Calculated properties

With GGA-PBEsol, we obtain for TiO<sub>2</sub> anatase ((001) film clamped to the lattice of CaRuO3, space group I41/amd, the ideal anatase cell's axes a ≤ b) (remark: not checked against measurements) a lattice constant a of 3.808 Å, a lattice constant b of 3.808 Å, a lattice constant c of 9.410 Å and a volume per formula unit of 34.12 Å³.
Calculations on an adlayer of AlF on Ir(211) (1.09 nm² cell) with rev-vdW-DF2 yield a work function (0.9 per nm²) of 5.94 eV, a mean Bader charge per adsorbate (0.9 per nm²) of 1.30 e, a work function (5.5 per nm²) of 5.35 eV, a mean Bader charge per adsorbate (5.5 per nm²) of 1.32 e, a work function (6.4 per nm²) of 5.70 eV and a mean Bader charge per adsorbate (6.4 per nm²) of 1.31 e.